First-principles data

With r2SCAN, we obtain for the (010) surface of MgTa2S4 [Imm2] (ending in Mg over 2 S, from the bulk band edges) an electron affinity (EA) of 3.5 eV.